At the RPBE//rev-vdW-DF2 level, CH₃C(C)CH₂* decomposition to CH₂C(C)CH₂* + H* over Mo/N-terminated β-Mo₂N(001) (remark: not checked against measurements) shows a surface reaction energy ΔE, each adsorbate in its own cell of -0.38 eV.
According to dielectric-dependent range-separated hybrid r2SCAN, substitutional defect Ti_S in an unsupported 2H-WS₂ sheet one monolayer thick has a lowest-energy charge state for a mid-gap Fermi level of 0.00 e, a maximum stable charge state of 1 e and a lower end of the range of stable charges of -1 e.
According to r2SCAN+rVV10, the etch step (*O)2SiF2 + CF4(g) → (*O)SiF3 + *OCF3 (CF4 breaking the Si-O back bond) on α-quartz SiO2(0001) with 9.7 F per nm² (1.44 nm² cell) (remark: charges from the smooth valence density) has a net charge of the gas-derived atoms at the transition state from Bader analysis of -0.05 e and a net Bader charge on the atoms originating from the gas, with the products adsorbed of -0.26 e.
At the RPBE at r2SCAN's lattice level, Zn on Ga's site next to interstitial H in InGaZnO4 [P2/m] (Ga and Zn ordered in rows, charge 0, Cs symmetry, local vibrational mode: the highest of 3, mainly a stretch of O-H) (remark: rough, as the stretch pulls hard on its neighbours) shows a mode frequency (harmonic) of 3451 cm-1.
At the HSE06-D3(BJ) on r2SCAN+rVV10 geometries level, an antiparallel PtS₂/GaS heterobilayer with AbbA AcB stacking (PtS₂ on top) (stacking written from the bottom layer up, anion sites capitalized, lattice mismatch fully accommodated by strain) (remark: not checked against measurements; sensitive to the layer spacing, which this method didn't relax) shows a ΔE_stack w.r.t. AbbA BaC of 108.50 meV per unit cell.
According to LAK, Ca5Pd6Ge6 [Im-3m] (r2SCAN structure) has a specific Sharvin conductance, (001) plane of 0.352 ×10¹⁵ S/m², a specific Sharvin conductance, (110) plane of 0.360 ×10¹⁵ S/m² and a specific Sharvin conductance, (111) plane of 0.329 ×10¹⁵ S/m².
At the r2SCAN on r2SCAN+rVV10 geometries level, tetragonal PbTiO₃ with Sc replacing Ti at the 180° domain wall on (100) (epitaxially strained to SrTiO₃ (a and b fixed), charge state q = -1, defect at fractional coordinates (0.5, 0.5, 0.5) of the non-polar parent cell, one defect per 65 Å² of wall) (remark: not checked against measurements; uncorrected for its images' field, which can attract the wall) shows a defect–wall interaction energy, with attraction counted as positive of 0.109 eV and an energy difference between the two domains (absolute value) of 0.000 eV.
At the vdW-DF2 level, ZnEt2 adsorbed on W(110), with half a layer of O in threefold hollows (2×1) (coverage 0.88 per nm², reacted: split into ZnC2H5 (on W) and C2H5 (on W), 1 Zn-C bond opened) (remark: not checked against measurements; other products may be lower) shows a reactive adsorption energy from the gas (negative if exothermic) of -1.10 eV.
According to r2SCAN+rVV10, the reaction MoO2Cl2 → MoO2Cl* + Cl* (dissociative adsorption) on bare Si(100) with asymmetric dimers in a p(2×2) arrangement (lateral cell area of 1.18 nm²) (remark: a more strongly bound state lies off this path; an electron probably moves on adsorption; the surface has already gained unpaired spins) has a zero-point energy correction to the adsorption energy before reaction of 0.03 eV.
At the a mean-field microkinetic model on optB88-vdW//rev-vdW-DF2 (worse than guessing on published processes) level, an AB-type thermal ALD cycle for Ru on Ru(0001) (A = Ru(cod)(CO)₃, B = HCOOH) (doses: 10 Pa for 2 s then 100 Pa for 10 s, with 5 s purges, cod: 1,5-cyclooctadiene) (remark: this model missed its lab check; the model has no sink for the precursor's carbon, so any that stays limits growth; near this end, the cycles swing, perhaps falsely, and their mean is taken) shows a low-temperature edge of the ALD window for temperatures scanned from 50 to 400 °C of 400 °C.
At the HISS + transition-state theory with r2SCAN prefactors level, an O vacancy in amorphous In-Ga-Zn oxide (In:Ga:Zn = 2:3:1) (174-atom sample no. 5) (remark: a learned potential made the glass; not checked against measurements) shows a log10 of the defect diffusion coefficient in cm²/s at 100 °C, with the Fermi level at the CBM and trapping at charge 0 of -24.1, a log10 of the defect diffusion coefficient in cm²/s at 200 °C, with the Fermi level at the CBM and trapping at charge 0 of -19.2, a log10 of the defect diffusion coefficient in cm²/s at 300 °C, with the Fermi level at the CBM and trapping at charge 0 of -16.1 and a log10 of the defect diffusion coefficient in cm²/s at 400 °C, with the Fermi level at the CBM and trapping at charge 0 of -13.9.
According to RPBE, W substituting for Si at the (011) twin boundary in MnP-type NiSi (one solute atom per 0.66 nm²) (remark: not checked against measurements) has a solute segregation energy to the energetically preferred site from a substitutional site in bulk NiSi (negative if bound) of -0.05 eV.
According to PBE0-D3(BJ)//ωB97X-D3(BJ), the gas-phase ion-pair formation e⁻ + Ta(NtBu)(NEtMe) → Ta(NtBu)⁻ + NEtMe⁺ (rearranged) + e⁻ (remark: not checked against measurements) has a thermochemical reaction threshold ΔE(0 K) of 8.41 eV.
According to r2SCAN with HSE06 band edges, C_{Zn} in cubic zinc selenide has an E_ZPL (electron capture, initial charge +1) of 1.23 eV, a Franck–Condon shift for electron capture at charge +1 of 0.83 eV, an avg. phonon energy (e⁻ capture at q = +1) of 30 meV, a lower bound on the Huang–Rhys factor S for electron capture in charge state +1 of 28.1 and a classical energy barrier to non-radiative electron capture by the defect in charge state +1 of 0.05 eV.
At the r2SCAN+rVV10 level, HfCl4 adsorbed on a full inhibitor layer of (dimethylamino)trimethylsilane (bound by SiMe3(NMe2) → SiC4H12N* + CH3*; 0.9 per nm²) on unpassivated a-Al₂O₃ slab without adsorbates (slab cell with a surface area of 1.11 nm²) (remark: not checked against measurements; includes a rearrangement of the surface; one patch of a glass that a learned potential made) shows a molecular E_ads, negative for exothermic adsorption of -2.43 eV.
At the optB88-vdW//rev-vdW-DF2 level, the reaction MoHO2I* → MoO2I* + H* on Mo(110) (remark: this method puts whole depositions too far uphill; a bond is so stretched that an adsorbate may be little more than its pieces) shows a surface reaction energy ΔE, each adsorbate in its own cell of -0.27 eV.